At the r2SCAN level, Be15Sn16BP32 in P-4 shows a volume of 19.7 Å³/atom. At the r2SCAN+rVV10 level, the (001) Mo8ClF47 surface in I4mm shows a surface energy of 0.06 J/m2. At the r2SCAN level, the (010) Y15Ag16ScSe32 surface in P1 shows a surface energy of 0.53 J/m2. According to r2SCAN, CuIn3P2Te2 in Fmm2 has a net moment of 0.00 μB/atom. According to r2SCAN, ZrCuGe2 in P4/nmm has a computed band gap of 0.00 eV. According to PBEsol, Ba7ZrTa16O48 in P1 has a computed band gap of 1.24 eV. According to r2SCAN+rVV10, Ca2GeO4 in Pnma has an energy of formation of -2.85 eV/atom. According to PBE0, Ag7ZnAu8F32 in I422 has a density of 6.82 g/cm³ and an energy above competing phases of 59 meV/atom. According to r2SCAN, MnTh4O4Se5 in I4/mmm has a net moment of 0.00 μB/atom. According to r2SCANh, Zn16TaNb7N24 in Pm has a computed band gap with spin-orbit coupling of 3.07 eV, a density of 6.12 g/cm³ and an energy above competing phases of 0 meV/atom. According to r2SCAN, ZrSi2 in Cmcm has a mean energy of a set of vacancies of 1.20 eV. At the r2SCAN level, the Mg_{i} defect in Ga2BiP in I-42d (remark: with one Ga atom pushed out of its site) shows a binding energy of one added Mg atom of -1.31 eV, a voltage for one added Mg atom of -0.65 V and a volume that one added Mg atom takes up of 26.5 Å³.